When the recoil ejection of O from the surface of bare bixbyite In2O3(111) (kick 50° from the outward normal at a random open azimuth to the O atom, which has 3 O-In bonds to the surface and is outermost, 1.78 nm² cell at 0 K) is calculated with r2SCAN molecular dynamics (remark: not checked against measurements), the outward E_kin of O after escape (estimate for 7.885 eV recoil) is 0.08 eV, the outward E_kin of O after escape (estimate for 9.016 eV recoil) is 0.58 eV and the outward E_kin of O after escape (estimate for 13.46 eV recoil) is 2.53 eV.
When rhombohedral GeTe (germanium telluride) (R3m) (polar rhombohedral structure, in uniaxial strain normal to (0001), lateral lattice held) is calculated with r2SCAN meta-GGA, the dilatation at 1.2% applied strain in tension is 1.2 %, the dilatation at 3% applied strain in tension is 3.0 %, the dilatation at 6% applied strain in tension is 6.0 %, the dilatation at 9% applied strain in tension is 9.0 %, the dilatation at 12% applied strain in tension is 12.0 % and the dilatation at 13.5% applied strain in tension is 13.5 %.
When a substitutional Te atom (Te_Si) in Si (silicon) (charge +2) is calculated with PBEsol (partly with r2SCAN force constants) + T-matrix (remark: not checked against measurements), the lowest phonon scattering resonance frequency (sharp or broad) from phase-shift analysis is 2.5 THz.
We ran binary-encounter-Bethe (BEB) theory on Hartree-Fock orbitals with an ωB97M-V threshold on gaseous SbCl2(SMe) (name: dichloro(methanethiolato)antimony) (remark: not checked against measurements) and found that its electron-impact total ionization cross section (TICS) at 10 eV is 0.105 Å², its electron-impact total ionization cross section (TICS) at 12 eV is 0.800 Å² and its electron-impact total ionization cross section (TICS) at 15 eV is 2.88 Å².
We ran rev-vdW-DF2//r2SCAN+rVV10 on the reaction O(surface) + Cl2(g) → 2 Cl(surface) + 1/2 O2(g) on Cu₂O(111), starting from the clean surface, with 2.4 O per nm² each exchanged for 2 Cl (1.24 nm² cell) (remark: not checked against measurements; a rebuilt layer, which a real surface needn't reach) and found that its cumulative average reaction energy up to this coverage, starting from zero is -1.78 eV.
When vacancy-mediated migration of Mg in hexagonal VN (vanadium nitride) (P6̄m2) (on V's site, paired with a vacancy of V) is calculated with r2SCAN meta-GGA (remark: a structure wasn't relaxed in its final electronic state), the magnesium Bader net charge in the minimum-energy state is 1.70 e, the local magnetic moment on Mg in the most stable configuration is 0.05 μ_B, the defect relaxation volume in the ground state is 1.0 Å³, the minimum Mg-N distance in the ground state is 2.07 Å and the minimum Mg-V distance in the ground state is 2.62 Å.
When OH adsorbed on Ir(211) precovered with 1.6 (Cp) per nm² (1.82 nm² cell) is calculated with optB88-vdW//rev-vdW-DF2 (remark: the same calculation in rev-vdW-DF2 missed its lab check on clean surfaces; the clean surface's cell may differ in width), the E_ads − E_ads(clean surface), positive if weaker is 0.11 eV.
When gaseous Co(CO)2(NO)(OH2) (name: aquadicarbonyl(nitrosyl)cobalt) is calculated with G0W0@ωB97X-D3(BJ)//ωB97X-D3(BJ) (remark: not checked against measurements; spin-contaminated), the negative of the energy of occupied level 13 relative to vacuum, counted from the highest, degenerate levels grouped is 15.4 eV, the negative of the energy of occupied level 14 relative to vacuum, counted from the highest, degenerate levels grouped is 15.7 eV, the negative of the energy of occupied level 15 relative to vacuum, counted from the highest, degenerate levels grouped is 15.8 eV, the negative of the energy of occupied level 16 relative to vacuum, counted from the highest, degenerate levels grouped is 16.0 eV, the negative of the energy of occupied level 17 relative to vacuum, counted from the highest, degenerate levels grouped is 16.4 eV and the negative of the energy of occupied level 18 relative to vacuum, counted from the highest, degenerate levels grouped is 16.7 eV.
We ran ωB97X-D3(BJ) on the transition state of the gas-phase ligand exchange SiBr4 + Al(C2H5)3 → SiBr3CH2CH3 + Al(C2H5)2Br (singlet path) and found that its bond-forming Al···Br distance is 2.49 Å and its Mayer bond index for the forming Al-Br bond is 0.48.
We ran LAK ΔSCF on r2SCAN geometries on a Hf atom (bonded to 6 O at 2.01 to 2.23 Å and 1 Pt at 3.43 Å; 2.2 Å from the defect's centre; 2.6 Å into the monoclinic HfO2(010) from the electrode's outer plane) at an O vacancy (4.1 Å into the monoclinic HfO2(010) from the electrode's outer plane) in a stack of m-HfO₂(010) clad between Pt(111) electrode layers (remark: atoms' shifts narrowly missed their lab check; one small model of the interface; atoms move off their sites; the defect has rebonded away from its first site; the shift's zero is unsure by a few tenths of an eV; the frozen core made Hf's shifts 21% too large in test molecules) and found that its BE(Hf 4f) − mean BE(Hf 4f in defect-free monoclinic HfO₂(010), 3–5.5 Å from the metal) is -0.25 eV.
When aqueous [Rh(C2O4)(H2O)4]⁺ (octahedral, singlet, ligand bound by 2 carboxyl O; ligand, in any protonation state: oxalate) is calculated with B3LYP-D4/C-PCM with no outer waters, the distance from the most positive H to its bonded O atom is 0.975 Å, the zero-point energy correction is 344.1 kJ/mol and the CN of Rh is 6.
We ran r2SCAN meta-GGA on amorphous Al₃O₃N with one added Mo atom (charge +1, Fermi level at mid-gap, mean over cells' lowest sites) (remark: not checked against measurements; a learned potential made the glass) and found that its incorporation energy with respect to bulk Mo is 3.40 eV and its solution energy relative to a free Mo atom is -2.21 eV.
We ran harmonic transition-state theory on RPBE//rev-vdW-DF2 on the Pt(acac)* + O* ⟶ Pt* + CH₃C(O)₂CHC(CH₃)O* step on Pt(111) (acac: acetylacetonate) (remark: the path may rise further; the barrier may be too low, as DFT didn't follow the whole path; only an estimate, as no saddle converged) and found that its log10 k_fwd (s⁻¹ per site, unit coverages) at 200 °C is -15.4, its log10 k_fwd (s⁻¹ per site, unit coverages) at 300 °C is -10.7, its log10 k_fwd (s⁻¹ per site, unit coverages) at 400 °C is -7.4 and its common logarithm of the rate constant of the back reaction in s⁻¹ per site, at 300 °C and unit coverages is 3.9.
We ran HSE06 on r2SCAN geometries on a Ga atom (bonded to 5 O; 3.45 Å from the defect) at an O vacancy holding two H (charge +2; as one H on metal and a hydroxyl; the missing O was bonded to 3 In and 1 Ga; nearest metals In at 2.1 Å, In at 2.2 Å, Ga at 2.4 Å, In at 2.4 Å and Ga at 3.7 Å) in amorphous In-Ga-Zn oxide (In:Ga:Zn = 3:2:1) (remark: such values missed their lab check; a learned potential made the glass) and found that its ⁷¹Ga quadrupole coupling C_Q (eQV_zz/h) is -31.1 MHz.
We ran HISS on the complex formed by a P-for-C substitution and a native C interstitial (P_C–Cᵢ) in 4H-silicon carbide (on the hexagonal site of C, net spin 0 μB at charge +1 and 1 μB at charge 0) (remark: may be a broken-symmetry spin state; it has rearranged away from the named sites; the carrier moves to other atoms on the way, and a lower barrier may exist; one vibration describes it poorly; such barriers missed their lab check, and real ones can be far lower) and found that its height of the crossing point above the initial-state minimum in the configuration coordinate diagram, hole capture at q = 0 is 1.48 eV.
When a Fe-for-Y substitution (Fe_Y) in bixbyite yttria (on the Y site with 6 O neighbours at a mean 2.28 Å, net spin 3 μB at charge +2 and 4 μB at charge +1) is calculated with DD-r2SCAN, the (+1/+2) charge transition level above the VBM is 0.97 eV and the (+1/+2) charge transition level below the CBM is 5.85 eV.
When an In atom (bonded to 5 O; to 6 O without the defect; 2.34 Å from the defect) at an O vacancy (charge 0; the missing O was bonded to 2 In, 1 Ga and 1 Zn; nearest metals In at 2.3 Å, In at 2.4 Å, Zn at 2.5 Å, Ga at 3.0 Å and Zn at 3.2 Å) in non-crystalline In–Ga–Zn oxide with [In]:[Ga]:[Zn] = 2:1:3 is calculated with r2SCAN meta-GGA (remark: such values missed their lab check, which had only other elements; a learned potential made the glass), the ¹¹⁵In NMR quadrupolar coupling parameter C_Q is -252 MHz and the EFG asymmetry parameter η is 0.81.
When a shorted capacitor of tetragonal (P4mm) PbZr0.5Ti0.5O3 (001) between O-ended IrO2(101) electrodes (11 cation planes thick, ending in PbO, ordered alloy, rutile IrO2 strained to fit the film, single domain, at the interface that the polarization points away from) is calculated with r2SCAN+rVV10 (remark: not checked against measurements; the electrode is strained by up to 5.9%; an interface reacted; the film reconstructed here), the 2D density of O(film)···Ir(electrode) close contacts is 6.3 per nm², the shortest distance from a film oxygen atom to an electrode iridium atom is 1.97 Å, the mean interfacial bond length between film O and electrode Ir is 2.02 Å, the 2D density of Pb(film)···O(electrode) close contacts is 7.3 per nm², the shortest distance from a film lead atom to an electrode oxygen atom is 2.37 Å and the mean interfacial bond length between film Pb and electrode O is 2.46 Å.
We ran harmonic transition-state theory on r2SCAN+rVV10//rev-vdW-DF2 on dissociation of adsorbed C₂H₂ into CHC* and H* on Al-terminated Ni₂Al₃(101̄1) (remark: the same calculation in rev-vdW-DF2 missed its lab check on barriers) and found that its log10 k_f(200 °C) in s⁻¹ is -2.5, its log10 k_f(300 °C) in s⁻¹ is 0.3, its log10 k_f(400 °C) in s⁻¹ is 2.2, its common logarithm of the rate constant of the back reaction in s⁻¹ per site, at 300 °C and unit coverages is 4.4 and its log10 of the fraction of gas-phase collisions with the surface that lead to reaction at 300 °C is 0.0.
We ran RPBE//r2SCAN+rVV10 on the reaction Zr* + F* + SiBr4(g) → ZrBr* + SiFBr3(g) at the added Zr atom (originally bonded to 6 F) on β-ZrF₄(100) with one added ZrF₄ unit (1.54 nm² cell) (remark: not checked against measurements) and found that its reaction energy of the ligand's uptake is -0.06 eV.
When As on Al's site in wurtzite AlN (P63mc) (net spin 1 μB at charge -1 and 0 μB at charge -2) is calculated with HSE06 hybrid DFT (remark: one charge is never the lowest (negative U); such values missed their lab check), the luminescence band width at 0 K for capture of a hole by the defect with charge -2 is 0.52 eV.
When the reaction Mo(CH2CHCH2)Cp(CO)2* → Mo(CH2CHCH2)(CO)2* + (Cp)* on Mo(321) precovered with 10.8 H per nm² (1.67 nm² cell) is calculated with harmonic transition-state theory on RPBE//rev-vdW-DF2 (remark: the barrier may be too high, as the path starts above the reactants' lowest state; may be too fast, as any rise to the separated fragments isn't counted), the log10 of the reactive sticking coefficient at 300 °C, neglecting site blocking by the layer is -15.7.
When a Zn atom (bonded to 4 O; 2.60 Å from the defect) at interstitial H (charge +1; as a hydroxyl; nearest metals Zn at 2.3 Å, Zn at 2.4 Å, Zn at 2.5 Å, Zn at 2.6 Å and Zn at 3.1 Å) in amorphous In-Zn oxide (In:Zn = 1:5) is calculated with r2SCAN meta-GGA (remark: not checked against measurements; a learned potential made the glass; without the cell's charged background, about 0.2 eV higher per unit of positive charge; with the core hole its sign may differ), the Zn 1s XPS binding energy shift (initial-state approximation) referenced to the mean of all Zn sites in the defect-free film is 0.02 eV and the initial-state zinc 1s core-electron binding energy minus that of the same atom without the defect is 0.05 eV.
We ran HSE06 on r2SCAN geometries on an O atom (bonded to 4 In; 2.82 Å from the defect) at an O vacancy holding one H (charge -1; as H on metal; the missing O was bonded to 4 In; nearest metals In at 2.0 Å, In at 2.5 Å, In at 2.5 Å, Ga at 2.7 Å and In at 3.2 Å) in amorphous In-Ga-Zn oxide (In:Ga:Zn = 10:1:1) (remark: such values missed their lab check; a learned potential made the glass; it may ionize in a larger cell; metals trap two of the electrons, and in HSE06 such forms are almost never as stable as charge +1; includes a lasting rearrangement of the glass; the sign means little, as η is near 1) and found that its C_Q(¹⁷O) is 2.86 MHz.